Nb₅CuB₃ (space group Cmcm)
functional: PET-MAD, harmonic, on a structure that the potential relaxed and DFT didn't
minimum optical mode frequency at Γ from a machine-learning force field (MLFF, imaginary modes negative): 31 cm⁻¹
highest Γ-point phonon frequency without LO-TO splitting (machine-learning potential): 659 cm⁻¹
lowest vibrational wavenumber among modes that double the unit cell (machine-learned force field, negative when imaginary): 12 cm⁻¹
largest imaginary phonon frequency from a machine-learning potential (given as negative, 0 if none): 0 cm⁻¹
phonon ω$_{max}$ (MLIP): 659 cm⁻¹
MLIP-predicted mean phonon wavenumber: 305 cm⁻¹

SrBi2NiSe5 (space group P21/m)
functional: PET-OMat, harmonic, on a structure that the potential relaxed and DFT didn't
minimum optical mode frequency at Γ from a machine-learning force field (MLFF, imaginary modes negative): 3 cm⁻¹
highest Γ-point phonon frequency without LO-TO splitting (machine-learning potential): 243 cm⁻¹
lowest vibrational wavenumber among modes that double the unit cell (machine-learned force field, negative when imaginary): 2 cm⁻¹
largest imaginary phonon frequency from a machine-learning potential (given as negative, 0 if none): 0 cm⁻¹
phonon ω$_{max}$ (MLIP): 243 cm⁻¹
MLIP-predicted mean phonon wavenumber: 111 cm⁻¹

SrHfSnS$_{5}$ (space group #55)
functional: PET-MAD, harmonic, on a structure that the potential relaxed and DFT didn't
minimum optical mode frequency at Γ from a machine-learning force field (MLFF, imaginary modes negative): 48 cm⁻¹
highest Γ-point phonon frequency without LO-TO splitting (machine-learning potential): 396 cm⁻¹
lowest vibrational wavenumber among modes that double the unit cell (machine-learned force field, negative when imaginary): 22 cm⁻¹
largest imaginary phonon frequency from a machine-learning potential (given as negative, 0 if none): 0 cm⁻¹
phonon ω$_{max}$ (MLIP): 397 cm⁻¹
MLIP-predicted mean phonon wavenumber: 190 cm⁻¹

BaV$_{2}$O$_{2}$F$_{8}$ (space group #3)
functional: a learned potential, harmonic, on a structure that the potential relaxed and DFT didn't
minimum optical mode frequency at Γ from a machine-learning force field (MLFF, imaginary modes negative): -57 cm⁻¹
highest Γ-point phonon frequency without LO-TO splitting (machine-learning potential): 1093 cm⁻¹
lowest vibrational wavenumber among modes that double the unit cell (machine-learned force field, negative when imaginary): -57 cm⁻¹
largest imaginary phonon frequency from a machine-learning potential (given as negative, 0 if none): -57 cm⁻¹
phonon ω$_{max}$ (MLIP): 1093 cm⁻¹

CaSi$_{2}$Sb (space group #4)
functional: a learned potential, harmonic, on a structure that the potential relaxed and DFT didn't
minimum optical mode frequency at Γ from a machine-learning force field (MLFF, imaginary modes negative): -29 cm⁻¹
highest Γ-point phonon frequency without LO-TO splitting (machine-learning potential): 521 cm⁻¹
lowest vibrational wavenumber among modes that double the unit cell (machine-learned force field, negative when imaginary): -29 cm⁻¹
largest imaginary phonon frequency from a machine-learning potential (given as negative, 0 if none): -29 cm⁻¹
phonon ω$_{max}$ (MLIP): 521 cm⁻¹

Y$_{2}$Cu$_{2}$MgS$_{5}$ (space group #12)
functional: PET-MAD, harmonic, on a structure that the potential relaxed and DFT didn't
minimum optical mode frequency at Γ from a machine-learning force field (MLFF, imaginary modes negative): 56 cm⁻¹
highest Γ-point phonon frequency without LO-TO splitting (machine-learning potential): 330 cm⁻¹
lowest vibrational wavenumber among modes that double the unit cell (machine-learned force field, negative when imaginary): 37 cm⁻¹
largest imaginary phonon frequency from a machine-learning potential (given as negative, 0 if none): 0 cm⁻¹
phonon ω$_{max}$ (MLIP): 361 cm⁻¹
MLIP-predicted mean phonon wavenumber: 188 cm⁻¹

Zn$_{2}$Ga$_{2}$O$_{5}$ (space group #4)
functional: PET-MAD, harmonic, on a structure that the potential relaxed and DFT didn't
minimum optical mode frequency at Γ from a machine-learning force field (MLFF, imaginary modes negative): 41 cm⁻¹
highest Γ-point phonon frequency without LO-TO splitting (machine-learning potential): 712 cm⁻¹
lowest vibrational wavenumber among modes that double the unit cell (machine-learned force field, negative when imaginary): 15 cm⁻¹
largest imaginary phonon frequency from a machine-learning potential (given as negative, 0 if none): 0 cm⁻¹
phonon ω$_{max}$ (MLIP): 722 cm⁻¹
MLIP-predicted mean phonon wavenumber: 353 cm⁻¹

CuNbO$_{4}$ (space group #11)
functional: PET-MAD, harmonic, on a structure that the potential relaxed and DFT didn't
minimum optical mode frequency at Γ from a machine-learning force field (MLFF, imaginary modes negative): 132 cm⁻¹
highest Γ-point phonon frequency without LO-TO splitting (machine-learning potential): 743 cm⁻¹
lowest vibrational wavenumber among modes that double the unit cell (machine-learned force field, negative when imaginary): 25 cm⁻¹
largest imaginary phonon frequency from a machine-learning potential (given as negative, 0 if none): 0 cm⁻¹
phonon ω$_{max}$ (MLIP): 932 cm⁻¹
MLIP-predicted mean phonon wavenumber: 391 cm⁻¹

Ti$_{2}$CN$_{4}$ (space group #62)
functional: PET-MAD, harmonic, on a structure that the potential relaxed and DFT didn't
minimum optical mode frequency at Γ from a machine-learning force field (MLFF, imaginary modes negative): 92 cm⁻¹
highest Γ-point phonon frequency without LO-TO splitting (machine-learning potential): 1437 cm⁻¹
lowest vibrational wavenumber among modes that double the unit cell (machine-learned force field, negative when imaginary): 64 cm⁻¹
largest imaginary phonon frequency from a machine-learning potential (given as negative, 0 if none): 0 cm⁻¹
phonon ω$_{max}$ (MLIP): 1437 cm⁻¹
MLIP-predicted mean phonon wavenumber: 534 cm⁻¹

Ni2WAl (space group P-1)
functional: PET-MAD, harmonic, on a structure that the potential relaxed and DFT didn't
minimum optical mode frequency at Γ from a machine-learning force field (MLFF, imaginary modes negative): 9 cm⁻¹
highest Γ-point phonon frequency without LO-TO splitting (machine-learning potential): 440 cm⁻¹
lowest vibrational wavenumber among modes that double the unit cell (machine-learned force field, negative when imaginary): 5 cm⁻¹
largest imaginary phonon frequency from a machine-learning potential (given as negative, 0 if none): 0 cm⁻¹
phonon ω$_{max}$ (MLIP): 441 cm⁻¹
MLIP-predicted mean phonon wavenumber: 206 cm⁻¹

ScCoNi$_{3}$As$_{4}$ (space group #156)
functional: PET-OMat, harmonic, on a structure that the potential relaxed and DFT didn't
minimum optical mode frequency at Γ from a machine-learning force field (MLFF, imaginary modes negative): 9 cm⁻¹
highest Γ-point phonon frequency without LO-TO splitting (machine-learning potential): 352 cm⁻¹
lowest vibrational wavenumber among modes that double the unit cell (machine-learned force field, negative when imaginary): -106 cm⁻¹
largest imaginary phonon frequency from a machine-learning potential (given as negative, 0 if none): -106 cm⁻¹
phonon ω$_{max}$ (MLIP): 375 cm⁻¹

Ba$_{2}$FeCrO$_{5}$ (space group #189)
functional: PET-OMat, harmonic, on a structure that the potential relaxed and DFT didn't
minimum optical mode frequency at Γ from a machine-learning force field (MLFF, imaginary modes negative): -39 cm⁻¹
highest Γ-point phonon frequency without LO-TO splitting (machine-learning potential): 740 cm⁻¹
lowest vibrational wavenumber among modes that double the unit cell (machine-learned force field, negative when imaginary): -38 cm⁻¹
largest imaginary phonon frequency from a machine-learning potential (given as negative, 0 if none): -39 cm⁻¹
phonon ω$_{max}$ (MLIP): 745 cm⁻¹

MnHf$_{2}$O$_{5}$ (space group #63)
functional: PET-OMat, harmonic, on a structure that the potential relaxed and DFT didn't
minimum optical mode frequency at Γ from a machine-learning force field (MLFF, imaginary modes negative): 63 cm⁻¹
highest Γ-point phonon frequency without LO-TO splitting (machine-learning potential): 704 cm⁻¹
lowest vibrational wavenumber among modes that double the unit cell (machine-learned force field, negative when imaginary): 41 cm⁻¹
largest imaginary phonon frequency from a machine-learning potential (given as negative, 0 if none): 0 cm⁻¹
phonon ω$_{max}$ (MLIP): 751 cm⁻¹
MLIP-predicted mean phonon wavenumber: 328 cm⁻¹

Mg$_{2}$HfAs (space group #6)
functional: PET-MAD, harmonic, on a structure that the potential relaxed and DFT didn't
minimum optical mode frequency at Γ from a machine-learning force field (MLFF, imaginary modes negative): 8 cm⁻¹
highest Γ-point phonon frequency without LO-TO splitting (machine-learning potential): 290 cm⁻¹
lowest vibrational wavenumber among modes that double the unit cell (machine-learned force field, negative when imaginary): -64 cm⁻¹
largest imaginary phonon frequency from a machine-learning potential (given as negative, 0 if none): -64 cm⁻¹
phonon ω$_{max}$ (MLIP): 290 cm⁻¹

Ti4CoIr (space group F-43m)
functional: PET-OMat, harmonic, on a structure that the potential relaxed and DFT didn't
minimum optical mode frequency at Γ from a machine-learning force field (MLFF, imaginary modes negative): 82 cm⁻¹
highest Γ-point phonon frequency without LO-TO splitting (machine-learning potential): 281 cm⁻¹
lowest vibrational wavenumber among modes that double the unit cell (machine-learned force field, negative when imaginary): 54 cm⁻¹
largest imaginary phonon frequency from a machine-learning potential (given as negative, 0 if none): 0 cm⁻¹
phonon ω$_{max}$ (MLIP): 291 cm⁻¹
MLIP-predicted mean phonon wavenumber: 177 cm⁻¹

Fe$_{3}$Ru$_{3}$Ag (space group #25)
functional: PET-OMat, harmonic, on a structure that the potential relaxed and DFT didn't
minimum optical mode frequency at Γ from a machine-learning force field (MLFF, imaginary modes negative): 16 cm⁻¹
highest Γ-point phonon frequency without LO-TO splitting (machine-learning potential): 303 cm⁻¹
lowest vibrational wavenumber among modes that double the unit cell (machine-learned force field, negative when imaginary): 7 cm⁻¹
largest imaginary phonon frequency from a machine-learning potential (given as negative, 0 if none): 0 cm⁻¹
phonon ω$_{max}$ (MLIP): 312 cm⁻¹
MLIP-predicted mean phonon wavenumber: 187 cm⁻¹

CuAuO(SeO$_{3}$) (space group #2)
functional: PET-OMat, harmonic, on a structure that the potential relaxed and DFT didn't
minimum optical mode frequency at Γ from a machine-learning force field (MLFF, imaginary modes negative): 46 cm⁻¹
highest Γ-point phonon frequency without LO-TO splitting (machine-learning potential): 782 cm⁻¹
lowest vibrational wavenumber among modes that double the unit cell (machine-learned force field, negative when imaginary): 20 cm⁻¹
largest imaginary phonon frequency from a machine-learning potential (given as negative, 0 if none): 0 cm⁻¹
phonon ω$_{max}$ (MLIP): 787 cm⁻¹
MLIP-predicted mean phonon wavenumber: 304 cm⁻¹

HfSi$_{6}$ (space group #63)
functional: PET-MAD, harmonic, on a structure that the potential relaxed and DFT didn't
minimum optical mode frequency at Γ from a machine-learning force field (MLFF, imaginary modes negative): 45 cm⁻¹
highest Γ-point phonon frequency without LO-TO splitting (machine-learning potential): 525 cm⁻¹
lowest vibrational wavenumber among modes that double the unit cell (machine-learned force field, negative when imaginary): 23 cm⁻¹
largest imaginary phonon frequency from a machine-learning potential (given as negative, 0 if none): 0 cm⁻¹
phonon ω$_{max}$ (MLIP): 525 cm⁻¹
MLIP-predicted mean phonon wavenumber: 292 cm⁻¹

Mg$_{2}$WFe (space group #129)
functional: PET-OMat, harmonic, on a structure that the potential relaxed and DFT didn't
minimum optical mode frequency at Γ from a machine-learning force field (MLFF, imaginary modes negative): 6 cm⁻¹
highest Γ-point phonon frequency without LO-TO splitting (machine-learning potential): 263 cm⁻¹
lowest vibrational wavenumber among modes that double the unit cell (machine-learned force field, negative when imaginary): 2 cm⁻¹
largest imaginary phonon frequency from a machine-learning potential (given as negative, 0 if none): 0 cm⁻¹
phonon ω$_{max}$ (MLIP): 276 cm⁻¹
MLIP-predicted mean phonon wavenumber: 165 cm⁻¹

In2W2O5 (space group P21/c)
functional: PET-MAD, harmonic, on a structure that the potential relaxed and DFT didn't
minimum optical mode frequency at Γ from a machine-learning force field (MLFF, imaginary modes negative): 27 cm⁻¹
highest Γ-point phonon frequency without LO-TO splitting (machine-learning potential): 735 cm⁻¹
lowest vibrational wavenumber among modes that double the unit cell (machine-learned force field, negative when imaginary): 8 cm⁻¹
largest imaginary phonon frequency from a machine-learning potential (given as negative, 0 if none): 0 cm⁻¹
phonon ω$_{max}$ (MLIP): 739 cm⁻¹
MLIP-predicted mean phonon wavenumber: 317 cm⁻¹

Pt3CTe (space group Pc)
functional: PET-MAD, harmonic, on a structure that the potential relaxed and DFT didn't
minimum optical mode frequency at Γ from a machine-learning force field (MLFF, imaginary modes negative): -10 cm⁻¹
highest Γ-point phonon frequency without LO-TO splitting (machine-learning potential): 1677 cm⁻¹
lowest vibrational wavenumber among modes that double the unit cell (machine-learned force field, negative when imaginary): -10 cm⁻¹
phonon ω$_{max}$ (MLIP): 1694 cm⁻¹

Sc2MoN4 (space group Pmma)
functional: PET-MAD, harmonic, on a structure that the potential relaxed and DFT didn't
minimum optical mode frequency at Γ from a machine-learning force field (MLFF, imaginary modes negative): 87 cm⁻¹
highest Γ-point phonon frequency without LO-TO splitting (machine-learning potential): 908 cm⁻¹
lowest vibrational wavenumber among modes that double the unit cell (machine-learned force field, negative when imaginary): 54 cm⁻¹
largest imaginary phonon frequency from a machine-learning potential (given as negative, 0 if none): 0 cm⁻¹
phonon ω$_{max}$ (MLIP): 929 cm⁻¹
MLIP-predicted mean phonon wavenumber: 394 cm⁻¹

Bi$_{2}$O$_{3}$ (space group #14)
functional: a learned potential, harmonic, on a structure that the potential relaxed and DFT didn't
minimum optical mode frequency at Γ from a machine-learning force field (MLFF, imaginary modes negative): 33 cm⁻¹
highest Γ-point phonon frequency without LO-TO splitting (machine-learning potential): 594 cm⁻¹
lowest vibrational wavenumber among modes that double the unit cell (machine-learned force field, negative when imaginary): 4 cm⁻¹
largest imaginary phonon frequency from a machine-learning potential (given as negative, 0 if none): 0 cm⁻¹
phonon ω$_{max}$ (MLIP): 631 cm⁻¹
MLIP-predicted mean phonon wavenumber: 242 cm⁻¹

ZrAu2AsP (space group Pmmn)
functional: PET-MAD, harmonic, on a structure that the potential relaxed and DFT didn't
minimum optical mode frequency at Γ from a machine-learning force field (MLFF, imaginary modes negative): 5 cm⁻¹
highest Γ-point phonon frequency without LO-TO splitting (machine-learning potential): 328 cm⁻¹
lowest vibrational wavenumber among modes that double the unit cell (machine-learned force field, negative when imaginary): 2 cm⁻¹
largest imaginary phonon frequency from a machine-learning potential (given as negative, 0 if none): 0 cm⁻¹
phonon ω$_{max}$ (MLIP): 328 cm⁻¹
MLIP-predicted mean phonon wavenumber: 148 cm⁻¹